Computed values

HfO2 (Pca21), Ti on Hf's site next to interstitial H by HSE06 hybrid DFT (remark: some electrons of Ti_Hf–H_i(-6) may be the host's own; Ti_Hf–H_i(-6) may not be converged) => pairing energy (energy cost of separating the pair) for Fermi level at the conduction band minimum 0.50 eV
α-Mg3As2, C incorporated on the As sublattice, site 8a: 0 0 0 by r²SCAN with HSE06 band edges (remark: further charges may be stable) => no. of unpaired electrons for defect charge 0 1, no. of unpaired electrons for defect charge -1 0.00
Bi2OS2 (P4/nmm), (101) surface, ending in BiS over O by r²SCAN+rVV10 => displacement of surface bismuth atoms away from the middle of the slab -0.30 Å, displacement of surface sulfur atoms away from the middle of the slab -0.10 Å
Rh2O3(II), native O interstitial by r²SCAN with HSE06 band edges => FWHM at 300 K of the luminescence from electron capture by a centre of charge +2 0.20 eV
B2 Cs1 O6 Ta1 (Pmn21), (100) surface, top layer O, then O and B, from the bulk band edges by HSE06 hybrid DFT => ionization potential (IP) 8.80 eV
Sn1 Sr2 (Pnma), (100) surface, top layer Sr, then Sr, from the bulk band edges by r2SCAN meta-GGA => electron affinity (EA) 1.75 eV
CuPt-ordered In2AsP (R3m), Fe on In's site, site 3a at 0 0 0.5, in the growth that favours it most by r²SCAN+rVV10 with HSE06 band edges => defect formation energy at mid-gap 1.77 eV
Ga3AlO6 (P-1), Ga on Al's site, in the growth that favours it most by r²SCAN with HSE06 band edges => defect formation energy at mid-gap 0.12 eV
Cl8 Mn3 Na2 (R-3m), (10-11) surface, top layer Na, then 2 Cl and, on the other side, top layer Cl, then Cl and 2 Mn by r²SCAN+U => mean surface energy γ 0.24 J/m², energy of occupied surface states above the valence band maximum 0.32 eV, tensile surface stress averaged over both faces and all in-plane directions 0.3 N/m
cubic SrHfO3 (Pm-3m), (110) surface, top layer half a plane of O, then SrHfO, from the bulk band edges by r2SCAN meta-GGA => electron affinity (EA) 1.95 eV
Th(C2O4)2·2H2O (C2/c), (011) surface, top layer 4 O, then O, from the bulk band edges by r²SCAN+rVV10 => ionization potential (IP) 7.63 eV
half-Heusler ScAuSn (F-43m), (100) surface, ending in half a plane of Au over ScSn by r2SCAN meta-GGA => surface energy σ 1.34 J/m²